pre-reaction complex of the gas-phase protolysis SnCl4 + CH3C(O)OH → Sn(CH3C(O)O)Cl3 + HCl, singlet by r²SCAN-D4//ωB97X-D3(BJ) (remark: not checked against measurements) -> ΔH_298 with respect to the isolated reactants -41.8 kJ mol⁻¹
product complex of the gas-phase protolysis Ru(acac)2(CO)2 + HCl → Ru(acac)Cl(CO)2 + Hacac, singlet; Hacac: acetylacetone (enol), acac: acetylacetonate by r²SCAN-D4//ωB97X-D3(BJ) (remark: not checked against measurements) -> ΔH_298 with respect to the isolated reactants -40.4 kJ mol⁻¹
initial complex formed between InF3 and CH3SH in the gas phase before protolytic cleavage to In(CH3S)F2 and HF, singlet by r²SCAN-D4//ωB97X-D3(BJ) (remark: not checked against measurements) -> ΔH_298 with respect to the isolated reactants -109.3 kJ mol⁻¹
initial complex formed between AlH(CH3)2 and PH3 in the gas phase before protolytic cleavage to AlH(CH3)(PH2) and CH4, singlet by r²SCAN-D4//ωB97X-D3(BJ) (remark: not checked against measurements) -> ΔH_298 with respect to the isolated reactants -51.0 kJ mol⁻¹
entrance-channel complex of the gas-phase MoCl5 + Al(C2H5)3 → Mo(C2H5)Cl4 + Al(C2H5)2Cl exchange reaction, doublet by ωB97M-V//ωB97X-D3(BJ) (remark: not checked against measurements) -> ΔH_298 with respect to the isolated reactants -40.6 kJ mol⁻¹
the reactant complex of the gas-phase ligand exchange Rh(EtCp)(chd) + AlCl3 → Rh(chd)Cl + Al(EtCp)Cl2, singlet; chd: 1,3-cyclohexadiene by PBE0-D3(BJ)//ωB97X-D3(BJ) (remark: not checked against measurements) -> ΔH_298 with respect to the isolated reactants -88.3 kJ mol⁻¹
intermediate of the gas-phase protolysis SiH(N(CH3)2)3 + HBr → SiHBr(N(CH3)2)2 + HN(CH3)2, singlet, whose only reacting bonds are the old Si-N and the new H-N by PBE0-D3(BJ)//ωB97X-D3(BJ) (remark: not checked against measurements) -> ΔH_298 with respect to the isolated reactants -65.6 kJ mol⁻¹
product complex of the gas-phase ligand exchange Pt(CH3)2(cod) + Al(C2H5)3 → Pt(C2H5)(CH3)(cod) + Al(C2H5)2(CH3), singlet; cod: 1,5-cyclooctadiene by PW6B95-D3(BJ)//ωB97X-D3(BJ) (remark: not checked against measurements) -> ΔH_298 with respect to the isolated reactants -70.7 kJ mol⁻¹
complex of Sn(N(CH3)2)4 with OH formed ahead of the gas-phase abstraction Sn(N(CH3)2)4 + OH → Sn(CH3NCH2)(N(CH3)2)3 + H2O, doublet by ωB97M-V//ωB97X-D3(BJ) (remark: not checked against measurements) -> ΔH_298 with respect to the isolated reactants -170.5 kJ mol⁻¹
the reactant complex of the gas-phase abstraction Cu(P(CH3)3)Cp + O → Cu(P(CH2)(CH3)2)Cp + OH, triplet by PW6B95-D3(BJ)//ωB97X-D3(BJ) (remark: not checked against measurements) -> ΔH_298 with respect to the isolated reactants -145.9 kJ mol⁻¹
product complex of the gas-phase ligand exchange RhF6 + SiH3N(CH3)2 → Rh(N(CH3)2)F5 + SiH3F, quartet by PBE0-D3(BJ)//ωB97X-D3(BJ) (remark: not checked against measurements) -> ΔH_298 with respect to the isolated reactants -341.1 kJ mol⁻¹
initial complex formed between RuO(NH2)F3 and NH3 in the gas phase before protolytic cleavage to RuO(NH2)2F2 and HF, singlet by PBE0-D3(BJ)//ωB97X-D3(BJ) (remark: not checked against measurements) -> ΔH_298 with respect to the isolated reactants -70.9 kJ mol⁻¹
initial complex formed between ScCl3 and HBr in the gas phase before protolytic cleavage to ScBrCl2 and HCl, singlet by ωB97M-V//ωB97X-D3(BJ) (remark: not checked against measurements) -> ΔH_298 with respect to the isolated reactants -55.4 kJ mol⁻¹
CoClI···SiH2ClI product complex formed by gas-phase ligand exchange between CoCl2 and SiH2I2, quartet by ωB97M-V//ωB97X-D3(BJ) (remark: not checked against measurements) -> ΔH_298 with respect to the isolated reactants -77.2 kJ mol⁻¹
product complex (PC) for the abstraction Si(OCH3)4(g) + O(g) → Si(OCH2)(OCH3)3(g) + OH(g), triplet by ωB97M-V//ωB97X-D3(BJ) (remark: not checked against measurements) -> ΔH_298 with respect to the isolated reactants -42.2 kJ mol⁻¹
exit-channel complex of the protolysis TiHCl3(g) + H2(g) → TiH2Cl2(g) + HCl(g), singlet by ωB97M-V//ωB97X-D3(BJ) (remark: not checked against measurements) -> ΔH_298 with respect to the isolated reactants 146.8 kJ mol⁻¹